Simulation summary

perovskite TiYO3 in Pnma, (100)-oriented surface / r²SCAN (remark: on (100), with the saddle 0.50 eV below the gas) / activation barrier Ea for dissociative adsorption of NH3(g) calculated with the r2SCAN functional 0.00 eV
Ba2CBi in I-42d, (110) surface / r²SCAN (remark: on (110), with the saddle 0.07 eV below the gas) / activation barrier Ea for dissociative adsorption of NH3(g) calculated with the r2SCAN functional 0.00 eV
Th4N5H in P2/m, (001)-oriented surface / r²SCAN (remark: on (001), with the saddle 0.38 eV below the gas) / activation barrier Ea for dissociative adsorption of NH3(g) calculated with the r2SCAN functional 0.00 eV
Sc6As5Se in R3m, (01-18)-oriented surface / r²SCAN (remark: on the ScAs side of (01−18), with the saddle 0.44 eV below the gas) / activation barrier Ea for dissociative adsorption of NH3(g) calculated with the r2SCAN functional 0.00 eV
Mo3Se4 in R-3, (10-11)-oriented surface / r²SCAN (remark: on (10−11), N next to Mo, H to Se) / activation barrier Ea for dissociative adsorption of NH3(g) calculated with the r2SCAN functional 0.72 eV / Ea(NH3* dissociation, r2SCAN) 1.99 eV / ETS(NH3 dissociation, r²SCAN) 0.72 eV / dissociative chemisorption energy of NH3 with fragments on neighbouring sites at the r²SCAN level 0.47 eV